Crystal	Symmetry	Case	Theory	HSE06 hydrogen interstitial migration energy for three-dimensional diffusion [eV]
spinel zinc ferrite	-	ion: H, by: interstitial, directions: 3	HSE06 (on a learned potential's structures, which DFT didn't relax again where its forces were small, with any size correction from that potential's own relaxations, and in HSE06's lattice)	0.41
dysprosium orthogallate	Pnma	-	a search for hops corrected in HSE06 (with a learned potential, which alone relaxed some or all structures)	0.62
tristrontium silicate	P4/ncc	-	a search for hops corrected in HSE06 (with a learned potential, which alone relaxed some or all structures)	1.58
strontium manganite	Pm-3m	ion: H, by: interstitial, directions: 3	HSE06 (on a learned potential's structures, which DFT didn't relax again where its forces were small, with any size correction from that potential's own relaxations, and in HSE06's lattice)	0.25
MoSiO5	P4/n	ion: H, by: interstitial, directions: 3	a search for hops corrected in HSE06 (with a learned potential, which alone relaxed some or all structures)	0.56